DFT results

When Ga on Si's site next to O on C's site in 4H-SiC (P63mc) (4H polytype, charge 0, spin 1/2, on the hexagonal site of Si and the quasi-cubic site of C, about C1 symmetry, nucleus: Si with 4 C at 1.88 to 1.89 Å, 2.9 Å from the atom with the most spin) is calculated with PBEsol on HSE06 geometries (remark: the isotropic part lacks core polarization), the ²⁹Si isotropic hf coupling (A_xx + A_yy + A_zz)/3 is -28.3 MHz and the anisotropic part b of the silicon-29 hyperfine interaction (where A∥ = a + 2b) is -0.85 MHz.
When Au_Si–Feᵢ in c-Si (charge +1, spin 1, about Cs symmetry, nucleus: Si with 4 Si at 2.34 to 2.36 Å, 5.93 Å from the atom with the most spin) is calculated with PBEsol on HSE06 geometries (remark: another electronic state than HSE06's; may be spin-contaminated; the isotropic part lacks core polarization), the ²⁹Si isotropic hf coupling (A_xx + A_yy + A_zz)/3 is 4.22 MHz and the anisotropic part b of the silicon-29 hyperfine interaction (where A∥ = a + 2b) is 1.47 MHz.